DFT results

Task: estimate the GGA-PBEsol result for Ca_Mg in MgO (neutral).
Answer: separation between the calcium atom and each of its 6 nearest oxygen atoms 2.21 Å and Ca–O bond-stretching force constant (6 nearest O neighbours) 4.8 eV/Å²

Task: estimate the HSE result for Ca_Zn in ZnO (neutral).
Answer: separation between the calcium atom and each of its 3 nearest oxygen atoms 2.17 Å, Ca–O bond-stretching force constant (3 nearest O neighbours) 7.1 eV/Å², distance between Ca and its 4th closest O neighbour 2.21 Å and spring constant along the line from calcium to the 4th closest oxygen atom 5.9 eV/Å²